Simulation summary

Compound; Symmetry; System; Theory; Remark; Result
rhombohedral In6WO12; R-3, #148; -1.2% uniaxial strain parallel to [0001]; PBEsol; -; "energy relative to the unstrained cell 1.101 meV/atom; uniaxial stress, positive in tension -2.388 GPa"
triclinic CdGaAlSSe3; P1, #1; +2% isotropic strain within the (001) plane; TM; doubtful: the cell isn't fully relaxed; "energy relative to the unstrained cell 1.715 meV/atom; mean in-plane stress, positive in tension 0.586 GPa"
tetragonal PbTa2O6; P4/mmm, #123; +2.25% uniaxial strain parallel to [001]; PBEsol; -; "energy relative to the unstrained cell 6.474 meV/atom; uniaxial stress, positive in tension 6.349 GPa"
NiAs-type NbS; -; +3% (10-10) biaxial strain, out-of-plane dimension fixed; MACE-MPA-0 (machine-learned potential); -; "energy relative to the unstrained cell 42.87 meV/atom; mean in-plane stress, positive in tension 12.77 GPa"
Pt2AgAu; P2/m; +2% biaxial strain in the (001) plane; rev-vdW-DF2; doubtful; energy relative to the unstrained cell 11.97 meV/atom
tetragonal La2NiP2; I4/mmm, #139; +3% (100) biaxial strain, out-of-plane dimension fixed; CHGNet 0.3.0 (machine-learned potential); -; "energy relative to the unstrained cell 21.35 meV/atom; mean in-plane stress, positive in tension 4.356 GPa"
tetragonal Y2ScInN4; P4/mmm, #123; +1.5% isotropic strain within the (001) plane; vdW-DF3-opt1; -; "energy relative to the unstrained cell 6.335 meV/atom; mean in-plane stress, positive in tension 5.075 GPa"
rhombohedral BaPbI; R-3m, #166; +3% uniaxial strain parallel to [11-20]; rev-vdW-DF2; -; "energy relative to the unstrained cell 2.481 meV/atom; uniaxial stress, positive in tension 0.581 GPa"
cubic FeRhCoSi; F-43m, #216; +1% uniaxial strain parallel to [001]; MACE-MPA-0 (machine-learned potential); -; "energy relative to the unstrained cell 0.290 meV/atom; uniaxial stress, positive in tension 0.730 GPa"
tetragonal Li3NbO4; I4/mmm, #139; -0.75% isotropic strain within the (110) plane; r²SCAN; -; "energy relative to the unstrained cell 0.791 meV/atom; mean in-plane stress, positive in tension -1.901 GPa"
orthorhombic SiC; Imm2, #44; +2.25% isotropic strain within the (010) plane; r²SCAN; -; "energy relative to the unstrained cell 16.31 meV/atom; mean in-plane stress, positive in tension 10.35 GPa"
monoclinic Ga3AlN3As; Pm, #6; +1.2% isotropic strain within the (001) plane; SevenNet-0 (machine-learned potential); -; "energy relative to the unstrained cell 1.581 meV/atom; mean in-plane stress, positive in tension 1.565 GPa"
monoclinic In2AlGaAs2Sb2; Pm, #6; +1.5% isotropic strain within the (001) plane; PET-OMAD-S (machine-learned potential); -; "energy relative to the unstrained cell 3.847 meV/atom; mean in-plane stress, positive in tension 1.434 GPa"
cubic CaMgAgY; F-43m, #216; +3.6% uniaxial strain parallel to [110]; PET-OMat-S (machine-learned potential); -; "energy relative to the unstrained cell 5.183 meV/atom; uniaxial stress, positive in tension 1.798 GPa"
trigonal GeSn2; P3m1, #156; +4.5% uniaxial strain parallel to [0001]; SevenNet-0 (machine-learned potential); -; "energy relative to the unstrained cell 6.482 meV/atom; uniaxial stress, positive in tension 1.417 GPa"
rhombohedral Ga3Al2AsSb4; R3m, #160; -1.6% uniaxial strain parallel to [0001]; PET-MAD-S 1.6 (machine-learned potential); -; "energy relative to the unstrained cell 2.238 meV/atom; uniaxial stress, positive in tension -1.573 GPa"